Computed values

| Crystal | Space group | Method | Remark | net spin moment [Bohr magnetons per atom] |
|---|---|---|---|---|
| zinc azide (Zn(N3)2) | C2, no. 5 | HSE06 | - | 0.00 |
| Na2HgF6 | Pnnm, no. 58 | r²SCAN | - | 0.22 |
| β-cadmium diphosphide | - | r2SCAN+rVV10 | - | 0.00 |
| scheelite-type sodium neodymium tungstate | I-4, no. 82 | r²SCAN | 4f moments left out | 0.00 |
| LaRh3B2 | P6/mmm, no. 191 | r²SCAN | - | 0.00 |
| Sc4Ga2O | I4/mmm, no. 139 | r²SCAN | - | 0.00 |
| Hf3TaN2 | Cmcm, no. 63 | r²SCAN | - | 0.00 |
| magnesium orthosilicate (Mg2SiO4) | Cmc2_1, no. 36 | r2SCAN0 | - | 0.00 |
| Ba4Ga3Si | Amm2, no. 38 | optB86b-vdW | - | 0.00 |
| rutile titanium dioxide | P4_2/mnm, no. 136 | r²SCAN | - | 0.00 |
| Rb2PdP2 | Cmcm, no. 63 | r²SCAN | - | 0.00 |
| ZnFeF4 | P2/c | r2SCAN+U | - | 0.00 |